First-principles data

We ran DD-PBE0 on HSE06 geometries on Sn substituting for Zr (SnZr) in monoclinic zirconium dioxide (charge +1, spin 1/2, about C1 symmetry, nucleus: Zr with 7 O at 2.04 to 2.25 Å, 2.22 Å from the atom with the most spin) (remark: the isotropic part is numerically unsure by about 3 MHz; the isotropic part lacks core polarization) and found that its isotropic hyperfine parameter a for zirconium-91 is 8.75 MHz.
When the complex formed by Al substituting for Zr and an O vacancy (AlZr–VO) in HZO (HfZrO4) (space group Pc) (polar orthorhombic phase, Hf and Zr in alternate (001) planes, charge +2, spin 1/2, on the O site with 2 Hf and 2 Zr at a mean 2.19 Å, about C1 symmetry, nucleus: Zr with 7 O at 2.04 to 2.51 Å, 2.51 Å from the atom with the most spin) is calculated with HSE06 (remark: the isotropic part is numerically unsure by about 3 MHz; the isotropic part lacks core polarization), the isotropic hyperfine parameter a for zirconium-91 is 4.72 MHz.